[r2SCAN] C-type lutetium pyrosilicate, at a pressure of 3 GPa: m_e* = 0.48 m₀
[LDA] Sc2O3 (scandium oxide) (space group R-3c): formation energy per atom = -3.92 eV/atom [experiment: Sc2O3 (Ia-3): formation enthalpy = -1906.7 kJ/mol, or -3.9523 eV/atom (298 K)]
[WC] FrLiHgSe2 (space group I-4m2): hole eff. mass (directional harmonic avg.) = 0.309 m₀
[optB88-vdW] La2Pt3Ag3 (space group Amm2): mean density of states in a window of roughly ±0.2 eV centred on E_F = 0.481 states/eV per atom